Simulation summary

| Compound | Case | Theory | Remark | ΔE_seg of Y from the middle of the slab (favorable if < 0) [eV per Y] |
|---|---|---|---|---|
| vacuum-separated Hf0.5Zr0.5O2 (111) slab containing 6 cation planes and constructed from the non-centrosymmetric orthorhombic structure (space group Pca2_1) | polar axis c, Hf and Zr in alternate planes, with 1 × (OH⁻ added on the positive face and H⁺ added on the negative face), doped with 2 Y for Hf and 1 O vacancy per 45 Å² cell, dopants in the outermost cation layer at the polarization's negative face | r2SCAN on r2SCAN+rVV10 geometries | the same calculation in r2SCAN+rVV10 missed its lab check; includes a lasting rearrangement of the host; the doped film is only metastable with the dopants in the middle | -0.802 |